Computed values

With r²SCAN, we obtain for TaNiGe (P4/nmm) an intraband plasma frequency of 2.84 eV, a v$_{F}$,rms of 3.12 ×10⁵ m/s, a ρ·λ of 22.2 ×10⁻¹⁶ Ω m², a lowest plasma frequency ω$_{p}$ of 2.72 eV, a maximum plasma energy ħω_p of 3.08 eV and a ρλ product along the best axis of 21.1 ×10⁻¹⁶ Ω m². Calculations on hexagonal RhPtSn (P6$_{3}$/mmc, No. 194) with r²SCAN yield a CIE L* of 74, an a* (CIELAB colour) of 0.00, a b* of 4 and a chroma C* of 4. Calculations on monoclinic In$_{4}$Ga$_{3}$Sn (Pc, No. 7) with r²SCAN yield an E$_{form}$ of 0.06 eV/atom. With r²SCAN, we obtain for tetragonal Sr$_{2}$HfGeO$_{6}$ (P4/mmm, No. 123) a splitting of the top two valence bands of 0.00 eV. Calculations on LaAl4 (Imma) with r²SCAN yield a La-5d N(E$_{F}$) per eV per La atom of 0.35, a La-4f N(E$_{F}$) per eV per La atom of 0.099 and an Al-3p N(E$_{F}$) per eV per Al atom of 0.20. With r2SCAN+rVV10, we obtain for monoclinic C$_{12}$H$_{12}$AgNO$_{3}$S (P2$_{1}$, No. 4) an electric field gradient V$_{zz}$ at Ag of -14.7 ×10²¹ V/m², a η$_{Q}$(Ag) of 0.24, an electric field gradient V$_{zz}$ at N of -6.66 ×10²¹ V/m², a η$_{Q}$(N) of 0.24, an absolute value of the nuclear quadrupole coupling constant of nitrogen of 3.29 MHz and a frequency of the uppermost N NQR line of 2.66 MHz. Calculations on La7Fe4C9 (C2/m) with r²SCAN yield a Bader volume averaged over La sites of 22.2 Å³, a Bader volume averaged over Fe sites of 15.0 Å³ and a Bader volume averaged over C sites of 14.0 Å³. Calculations on monoclinic Ag$_{2}$Al (P2$_{1}$/m, No. 11) with r²SCAN yield an intraband plasma frequency of 6.57 eV, a v$_{F}$,rms of 10.7 ×10⁵ m/s, a ρ·λ of 12.8 ×10⁻¹⁶ Ω m², a lowest plasma frequency ω$_{p}$ of 6.35 eV, a maximum plasma energy ħω_p of 6.73 eV and a ρλ product along the best axis of 12.1 ×10⁻¹⁶ Ω m².